| Crystal | Space group | Case | Method | Remark | Result | experimental value |
|---|---|---|---|---|---|---|
| Ga2In3Y3N8 | No. 8 | - | SevenNet-0+D3(BJ) (machine-learned potential) | - | average volume per atom 13 A^3/atom | - |
| ZrPtSi2 | Pmc21 | (010) surface, 6.9 Å film | revPBE | doubtful: it includes the strain energy of another functional's geometry | γ_surf 2.3 J/m^2 | - |
| As2Te3 | No. 12 | 2D sheet, 2L | HSE06 | - | ionisation energy 5.0 eV | - |
| Y2Sc2InN5 | I4/mmm | (110) surface, 7.1 Å film | r²SCAN+rVV10 | - | ionisation energy 3.6 eV | - |
| Y2MgGeSb | No. 26 | - | PBEsol | - | average distance from Sb to the nearest atom 2.794 angstrom | - |
| FeCoPt | Imm2 | (100) surface, 6.6 Å film | PBE | - | D(E) averaged from about 0.2 eV below to about 0.2 eV above EF 1.018 states/eV per atom; near-EF spin polarization -60.98 %; largest local spin magnetic moment μ_spin 2.987 μ_B | - |
| ordered AlAs0.25Sb0.75 | No. 121 | neutral antimony on the arsenic site (Sb_As), 32 atoms per supercell, pure elements as reference | LAK | doubtful: it includes the strain energy of another functional's geometry | defect formation energy 0.9 eV | - |
| δ′-Ti2N | I41/amd | - | PBEsol | - | a-axis lattice constant 4.108 angstrom; c-axis length 8.774 angstrom | a = 4.14, c = 8.805 Å (α, tetragonal) |